Computed values

Na₂RuBr₆ (space group R3̄) by HSE (remark: doubtful: it includes the strain energy of another functional's geometry) → energy of formation -1.01 eV per atom